Calculated properties

Formula	Case	Functional	Remark	Result
amorphous In-Ga-Zn oxide (In:Ga:Zn = 5:1:6)	O atom (bonded to 2 In and 2 Zn; to 2 In and 1 Zn without the defect; 3.92 Å from the defect) at an O vacancy holding one H (charge -1; as H on metal; the missing O was bonded to 3 In and 1 Ga; nearest metals In at 2.2 Å, In at 2.6 Å, Ga at 2.7 Å, In at 2.8 Å and In at 3.3 Å)	HSE06 on r2SCAN geometries	such values missed their lab check; a learned potential made the glass; it may ionize in a larger cell; metals trap two of the electrons, and in HSE06 such forms are almost never as stable as charge +1	C_Q(¹⁷O) 2.74 MHz
amorphous In-Ga-Zn oxide (In:Ga:Zn = 2:3:1)	O atom (bonded to 2 Ga and 1 Zn; 3.46 Å from the defect) at interstitial H (charge -1; as a hydroxyl; nearest metals Zn at 2.3 Å, Zn at 2.4 Å, Ga at 2.5 Å, Ga at 2.6 Å and Zn at 2.7 Å)	r²SCAN	such values missed their lab check; a learned potential made the glass; metals trap two of the electrons, and in HSE06 such forms are almost never as stable as charge +1	C_Q(¹⁷O) 6.17 MHz; asymmetry η<sub>Q</sub> of the quadrupole coupling tensor 0.11